First-principles data

r²SCAN predicts that triclinic Ga$_{3}$Sr$_{3}$N$_{5}$ (space group P$\bar{1}$, #2) has a strongest infrared line of 432 cm-1, a strongest infrared line's intensity of 2215 km/mol, a total infrared intensity of 10724 km/mol and a highest polar longitudinal frequency of 717 cm-1.